DFT results

crystal	symmetry	system	functional	transition level above valence band (+1/0) [eV]	transition level below conduction band (+1/0) [eV]
AgCuHgSiSe₄	No. 82	substitutional F on the Se site	DD-RSH-CAM	1.12	0.00